Simulation summary

Al7Ga5 [C2/m, monoclinic]; r²SCAN; compression modulus 76 GPa
AuLaN [I4/mmm, tetragonal]; r²SCAN; me* (∥ ab) 0.36 m_0; me* along c 35 m_0
AuPd3Si4Yb2 [P-4m2, tetragonal]; r²SCAN; Yb 5d projected DOS at the Fermi level (states/eV per Yb atom) 0.47; Yb 4f projected DOS at the Fermi level (states/eV per Yb atom) 1.25; Pd 4d projected DOS at the Fermi level (states/eV per Pd atom) 0.30; Au 5d projected DOS at the Fermi level (states/eV per Au atom) 0.13; Si 3p projected DOS at the Fermi level (states/eV per Si atom) 0.36
C16H14N4O4 [P-1]; r2SCAN+rVV10; ΔHf -0.1 eV per atom
O11V6 [Cmcm, orthorhombic]; r2SCAN+U; magnetic polarization J 0.50 T; degree of spin polarisation at the Fermi energy 100 %
YRuP [Pnma]; r²SCAN; density of states at the Fermi level 0.38 per eV per atom
F6HgRb3 [P21/c, monoclinic]; r²SCAN; average Bader charge of Rb 0.91 e; average Bader charge of Hg 1.59 e; average Bader charge of F -0.72 e
FePt3V2 [Cmmm, orthorhombic]; r²SCAN; abs(m_spin) on V (SOC) 1.74 Bohr magnetons; abs(m_spin) on Fe (SOC) 3.13 Bohr magnetons
HfNiZn [P-62m, hexagonal]; r²SCAN; density of states at the Fermi level 0.63 per eV per atom
Ag2LaZn9 [R-3m, rhombohedral]; r²SCAN; density of states at the Fermi level 0.23 per eV per atom
C30H36S4 [P-1, triclinic]; r2SCAN+rVV10; average Bader charge of C -0.05 e; average Bader charge of H 0.02 e; average Bader charge of S 0.21 e
Al2FeTi [F-43m, cubic]; r²SCAN; average volume per atom 14 Å^3/atom
AuPd2Pt [R-3m, rhombohedral]; r²SCAN; C11 271 GPa; C12 151 GPa; C13 152 GPa; C33 281 GPa; C44 42.0 GPa; C14 18.3 GPa
Pd3PtSi4 [Pm, monoclinic]; r²SCAN; average Bader charge of Pd -0.60 e; average Bader charge of Pt -1.23 e; average Bader charge of Si 0.76 e
Pt9Zn2Sb [P4/mmm]; r²SCAN; compression modulus 227 GPa
tetragonal uranium disilicide; r²SCAN; silicon electric field gradient (Vzz) -2.59 ×10²¹ V/m²; EFG asymmetry parameter η at the Si site 0.33
Np(HF2)F4 [C2/m]; HSE06; calculated min. direct gap 3.74 eV
B2Mg2Rh5Ta [P4/mbm, tetragonal]; r²SCAN; first-neighbor distance r(Rh–B) 2.18 Å; first-neighbor distance r(Ta–Rh) 2.63 Å; first-neighbor distance r(Mg–B) 2.72 Å
Cl7PoTi3 [P3m1, trigonal]; r2SCAN + SOC; MAE per unit volume -6.63 MJ/m³; MAE -4.0 meV per magnetic atom; spin magnetisation 0.12 T
CdK2Te4Zn2 [C2/m, monoclinic]; r2SCAN+rVV10; effective mass of electrons 0.61 m_0
FeIr7 [Fm-3m, cubic]; r²SCAN; d ln μ/d ln V of the magnetic moment μ 0.58; bulk modulus of elasticity 344 GPa
CeRhSb [Pnma]; r²SCAN; first-neighbor distance r(Rh–Sb) 2.69 Å; first-neighbor distance r(Ce–Rh) 3.02 Å
Ca3LaSb3 [P213, cubic]; r2SCAN+rVV10; effective mass of electrons 2.40 m_0
Ba5F2Ga6 [P-3c1, trigonal]; r²SCAN; 2p orbital population per F atom (occupied states) 5.6; occupied F 2p band center relative to the valence band maximum -6.76 eV
Ca2AgAu3Zn4 [P-4m2]; r²SCAN; density of states at the Fermi level 0.39 per eV per atom
O6TeTiZn [P-31c, trigonal]; r²SCAN; DOS effective mass md* of the conduction band 1.3 m_0; CB effective density of states at room temperature 3.9e+19 per cm³; gap to the next-higher conduction band 0.00 eV; hole eff. mass 5.3 m_0; density-of-states mass md* for holes 20 m_0; effective density of states at the valence band edge at room temperature 2.3e+21 per cm³
NiPtZr4 [I422, tetragonal]; r²SCAN; mean Bader atomic volume of zirconium 18.4 Å³; mean Bader atomic volume of nickel 17.9 Å³; mean Bader atomic volume of platinum 24.7 Å³
Hg(PF6)I [P1]; r2SCAN+rVV10; 2p orbital population per F atom (occupied states) 5.6; occupied F 2p band center relative to the valence band maximum -4.28 eV
4H-carborundum [P63mc, hexagonal]; GW (G0W0@r2SCAN); calculated min. direct gap 4.70 eV; QP renormalization factor Z_VBM 0.80; CBM quasiparticle weight Z 0.83 [experiment: SiC (3C, F-43m): smallest direct gap = 6.0 eV (298 K)]
GaMnZn2 [P4/mmm, tetragonal]; r²SCAN; C11 145 GPa; C12 59.2 GPa; C13 61.5 GPa; C33 161 GPa; C44 64.1 GPa; C66 63.8 GPa
Ac2CaO6Zr [P21/c, monoclinic]; r²SCAN; mean Bader atomic volume of calcium 11.1 Å³; mean Bader atomic volume of actinium 21.7 Å³; mean Bader atomic volume of zirconium 9.9 Å³; mean Bader atomic volume of oxygen 14.8 Å³
Hf2Zr3P2Te4 [R-3m]; r2SCAN+rVV10; C11 141 GPa; C12 41.1 GPa; C13 33.0 GPa; C33 83.8 GPa; C44 28.3 GPa; C14 7.3 GPa